Calculated properties

With PBEsol, we obtain for VCr2Te4 in C2/m, #12 a magnetic moment of 1.28 Bohr magnetons per atom.

Calculations on SrPbZrTiO6 in Pmm2 with PBE yield a speed of sound (shear waves, polycrystal) of 2.672 km/s and a Θ_D (elastic) of 369.9 K.

Calculations on Al3GaIn2Sb6 in C2, #5 with PET-OMat-S+D3(BJ) (machine-learned potential) yield a B_0 of 47 GPa.

Calculations on the (10-10) surface of hcp Pb in P63/mmc (9.0 Å film) with MACE-MPA-0 (machine-learned potential) yield a surface energy γ of 0.28 J m-2. Experimentally, Pb (Fm-3m) has a mean surface energy of 0.56 J/m² (generally measured just below melting point).

With LDA, we obtain for a (11-20)-oriented HfSiC2 surface in R3m, #160 (film 6.6 angstroms in thickness) (remark: doubtful: it includes the strain energy of another functional's geometry) a surface energy γ of 1.86 J m-2.

Calculations on Al2NiPt in I4/mmm, #139 with SevenNet-0 (machine-learned potential) (remark: without LO-TO splitting) yield a highest phonon wavenumber at q = 0 (without LO–TO splitting) of 312 cm-1.

With PBEsol, we obtain for a substitutional gallium impurity at the silicon site (site 1 of 7) in Ge5Si7 in Cm, #8 (7.14% Ga-doped) a calculated E_LUMO − E_HOMO of 0.000 eV.

With PBEsol, we obtain for a (11-20)-oriented ordered CdS0.5Te0.5 surface in R3m, #160 (film 4.4 angstroms in thickness) an ionisation energy of 5.75 eV.

Calculations on a neutral oxygen vacancy (site 3 of 3) in Al3AgLi2O6 in C2/m, #12 (36-site supercell) with PBE yield a mean outward displacement of first-shell atoms from the defect site of -0.003 Å and a maximum displacement of a host atom from its unrelaxed position of 0.173 Å.

With AM05, we obtain for a neutral aluminum antisite on the carbon site in AlTi2C MAX phase (32-site supercell) an average DOS within approximately ±0.4 eV of the Fermi level of 0.494 states/eV per atom.

Calculations on RhCuAl2 in P4/mmm with rVV10 (remark: doubtful: it includes the strain energy of another functional's geometry) yield a ΔH_f of -0.61 eV per atom.

With HSE06+D3(BJ), we obtain for the (100) surface of Rb2SnO2 in P212121 (11.8 Å film) an ionisation energy of 3.44 eV.